KGdGeS4 [P21], (10-1) surface, ending in Gd over S
functional: r2SCAN+rVV10
calculated surface bandgap E_g: 2.36 eV

natrochalcite-type NaCo2Mo2O10H3(110) surface, H-terminated, with O, CoH (out of NaCoH) and O beneath, from the bulk band edges
functional: r2SCAN+U
valence band maximum below the vacuum level: 5.4 eV

SrV4O9(100) surface [P4/n], O-terminated, with VO beneath
functional: r2SCAN+U
occupied surface-state energy referenced to the valence band top: 0.48 eV
E_CBM − E_SS (lowest unoccupied surface state): 0.17 eV
mean in-plane tensile surface stress: 0.3 N/m

NaBr·2H2O [P21/c], H interstitial
functional: HSE06
transition level ε(+1/−1) measured from the VBM: 3.61 eV
transition level ε(+1/−1) measured down from the CBM: 2.13 eV

BaLu2O4 [Pnma], Ce-on-Lu substitution, Wyckoff position 4c at (0.07, 0.25, 0.39), growth conditions giving the defect its lowest formation energy
functional: r2SCAN with HSE06 band edges
remark: further charges may be stable
formation energy ΔE_f with the Fermi level at the center of the bandgap: -0.66 eV

WC-type ZrSe(0001) surface [P-6m2], terminated by half a plane of Se, with Zr beneath
functional: r2SCAN
displacement of surface selenium atoms away from the middle of the slab: -0.06 Å

schafarzikite-type NiSb2O4(110) surface, O-terminated, with Sb and O beneath, from the bulk band edges
functional: r2SCAN+U
valence band maximum below the vacuum level: 6.6 eV

Ti2O(PO4)2 [P-1], Ti vacancy, site multiplicity 2, Wyckoff letter i, coordinates 0.14, 0.38, 0.31
functional: r2SCAN with HSE06 band edges
unpaired electron count at charge -4: 0.00

Ba3CaRuO6(01-12) surface [R-3c], O-terminated, with Ba beneath, from the bulk band edges
functional: HSE06
conduction band minimum below the vacuum level: 2.4 eV

Sc2GeSe4 [Fd-3m], Mn on Ge's site
functional: r2SCAN+rVV10 with HSE06 band edges
remark: Its formation energy is below zero at every Fermi level, so either the crystal takes up this defect in bulk, or a competing phase that would limit it isn't listed
unpaired electron count at charge 0: 5

monoclinic zirconia, Hf-on-Zr substitution next to an Al-on-Zr substitution
functional: r2SCAN
lowest obtained energy ΔE_min at 4.56 Å defect spacing and charge -1, measured from the closest-pair configuration: 0.01 eV

V0.75Cr0.25B [Cmcm], random substitutional alloy
functional: r2SCAN
⟨d_NN(Cr–B)⟩: 2.22 Å
⟨d_NN(V–B)⟩: 2.23 Å